Computed values

Sr2AgZn4Al3 [#115]
functional: DFT-r2SCAN
volume: 21 Å^3/atom